Relaxed structures from a DFT study of an ordered monolayer of the carboxylic acid C13H23F3O2 (R-COOH → RCOO* + H*, R = 12,12,12-trifluorododecyl, H* on a surface anion) on bare AlN(10-10)

They can include metastable forms, forms that only their symmetry keeps from distorting, and reference structures, such as a clean host or a free molecule. Many lattices were held, and may come from another functional. Learned potentials proposed many of the starting structures, and made any amorphous part.

A slab (40 Al, 26 C, 6 F, 46 H, 40 N and 4 O atoms), relaxed in rev-vdW-DF2 with the first 40 atoms held:
162
Lattice="-1.9475 10.235 0 -7.8182 1.4622 0 0 0 48" pbc="T T F"
N -2.256 0.931 1
N -7.336 3.856 1
N -4.598 5.318 1
N -1.861 6.78 1
N -6.941 9.704 1
Al -6.512 2.313 1.201
Al -3.774 3.775 1.201
Al -1.037 5.237 1.201
Al -6.117 8.161 1.201
Al -3.379 9.623 1.201
Al -1.162 2.178 1.763
N -4.794 2.39 1.84
N -2.057 3.852 1.84
Al -6.243 5.102 1.763
Al -3.505 6.564 1.763
N -7.137 6.777 1.84
N -4.399 8.239 1.84
Al -8.585 9.489 1.763
Al -5.847 10.951 1.763
N -9.48 11.163 1.84
N -0.898 1.683 3.64
N -5.979 4.608 3.64
N -3.241 6.07 3.64
N -8.321 8.994 3.64
N -5.583 10.456 3.64
Al -0.01 0.019 3.68
Al -5.09 2.944 3.68
Al -2.352 4.406 3.68
Al -7.433 7.33 3.68
Al -4.695 8.792 3.68
Al -2.541 1.465 4.512
N -6.175 1.681 4.535
N -3.437 3.143 4.535
Al -7.621 4.389 4.512
Al -4.884 5.851 4.512
N -8.517 6.067 4.535
Al -2.146 7.314 4.512
N -5.78 7.529 4.535
N -3.042 8.991 4.535
Al -7.226 10.238 4.512
N -2.282 0.954 6.336
Al -3.722 3.661 6.349
N -7.348 3.869 6.326
Al -0.976 5.121 6.35
N -4.615 5.344 6.348
N -1.87 6.799 6.324
Al -3.323 9.523 6.342
N -6.94 9.735 6.336
Al -6.446 2.193 6.352
Al -6.055 8.049 6.35
Al -1.181 2.203 7.214
N -2.088 3.874 7.236
Al -6.277 5.12 7.224
Al -3.507 6.603 7.213
N -7.146 6.797 7.221
N -4.403 8.278 7.249
Al -8.591 9.515 7.214
N -9.501 11.182 7.227
Al -3.915 0.741 7.267
N -4.801 2.422 7.266
Al -7.761 1.488 9.046
N -0.89 1.675 9
N -8.314 8.988 8.991
Al -5.134 2.874 9.102
Al -2.29 4.407 9.059
N -5.988 4.568 9.084
N -3.224 6.061 9.067
Al -7.434 7.305 9.076
Al -4.734 8.77 9.074
N -5.578 10.462 9.135
Al -4.964 5.979 9.646
Al -2.491 1.484 9.908
N -6.177 1.642 9.924
N -3.422 3.124 9.934
Al -7.705 4.474 9.887
N -8.518 6.082 9.88
Al -2.099 7.317 9.885
N -5.783 7.521 9.881
N -3.029 8.962 9.885
Al -7.302 10.265 9.926
H -3.55 3.421 10.913
H -3.173 9.232 10.869
O -1.855 1.164 11.643
O -7.747 3.822 11.635
O -7.365 9.474 11.65
O -1.625 7.12 11.654
C -0.698 1.479 12.132
C -8.243 8.677 12.119
H -6.05 7.111 12.389
H -6.115 1.785 12.504
H -8.477 6.849 13.118
C -7.89 7.772 13.268
H -2.613 9.97 13.329
C -0.224 0.747 13.355
C -6.4 7.458 13.378
C -6.516 2.145 13.468
H -4.373 5.514 13.523
H -6.112 3.163 13.612
H -5.834 8.383 13.586
H -6.191 10.77 13.69
H -0.674 1.243 14.238
H -8.276 8.235 14.199
H -6.744 5.518 14.274
C -4.644 5.984 14.491
C -6.112 6.411 14.452
H -8.547 10.497 14.52
C -6.073 1.233 14.609
H -4 6.882 14.577
C -4.567 0.97 14.654
H -2.607 4.052 14.739
H -4.025 1.931 14.756
H -4.326 9.476 14.92
H -6.407 6.8 15.448
H -6.402 1.656 15.58
H -4.981 4.131 15.561
C -4.328 5.022 15.636
C -2.866 4.576 15.682
H -2.212 5.47 15.72
H -6.708 9.331 15.715
C -6.131 10.273 15.805
C -4.643 9.934 15.876
H -2.111 0.634 15.977
H -0.816 2.671 16.056
H -2.519 8.139 16.144
H -4.59 5.506 16.598
H -3.202 2.776 16.842
H -6.446 10.726 16.763
C -2.556 3.673 16.876
H -4.909 8.071 16.936
C -1.09 3.247 16.962
H -8.26 5.606 16.951
C -4.303 8.991 17.029
C -2.825 8.611 17.1
H -2.208 9.526 17.193
H -8.532 8.285 17.373
H -6.837 2.851 17.476
H -2.839 4.199 17.809
H -4.611 9.454 17.986
H -1.42 1.512 18.22
C -0.784 2.419 18.21
H -3.119 6.745 18.155
C -7.13 3.485 18.333
H -6.5 4.388 18.288
C -2.506 7.661 18.255
C -8.844 8.743 18.329
F -6.591 6.881 18.45
H -8.227 9.649 18.458
F -4.884 1.634 18.866
H -1.076 2.996 19.109
H -2.817 8.128 19.21
H -1.311 5.364 19.328
C -8.569 7.765 19.473
C -6.861 2.741 19.643
C -7.116 7.397 19.614
H -7.413 1.787 19.681
C -5.407 2.42 19.868
F -4.624 3.542 19.924
F -6.332 8.466 19.949
H -8.884 8.189 20.441
H -7.187 3.347 20.505
F -6.919 6.443 20.579
F -5.208 1.739 21.036
